According to PET-OMat-S+D3(BJ) (machine-learned potential), Ta2O5 (space group Pmm2) (-0.8% uniaxial strain along [010]) has a strain-induced change in total energy of 0.570 meV/atom and a stress along the uniaxial loading direction (positive for tension) of -1.831 GPa.